Calculated properties

RPBE on rescaled r2SCAN geometries (VASP) gives Hf_Ag at the (111) CTB in Ag (elemental silver) [Fm-3m] (bulk site taken as the zero of energy) (remark: not checked against measurements) a site energy at 0.0 Å from the fault center (hexagonal stacking) of 0.017 eV and an E_seg (cubic stacking, 2.4 Å from the fault midplane) of -0.003 eV.

RPBE on rescaled PBEsol geometries predicts that bismuth as a solute on the (100) face of Cu (copper) [Fm-3m] (referenced to substitutional Bi on a mid-terrace Cu site in the topmost layer, unreconstructed stepped (9 -1 1) with 11.4 Å terraces and step edges parallel to [011], one Bi every 7.6 Å along the step direction) (remark: not checked against measurements; the guest largely left this site as it relaxed) has a site energy of the solute embedded in the lower terrace in place of a top-layer copper atom at the step foot of 0.66 eV.